First-principles data

Formula, System, Method, Remark, ¹⁷O isotropic hyperfine coupling constant [MHz], Electron–nuclear dipolar coupling constant T for ¹⁷O (A∥ = A_iso + 2T) [MHz]
c-In2O3, "Zn_In–Sn_In, charge +1, spin 1/2, on the In site with 6 O at a mean 2.19 Å and the In site with 6 O at a mean 2.19 Å, about C1 symmetry, nucleus: O with 4 In at 2.15 to 2.29 Å, 2.66 Å from the atom with the most spin", r2SCAN on HSE06 geometries, "a lower, rearranged state exists; in a test radical the isotropic part was over 25% off the all-electron value", -18.0, -20.5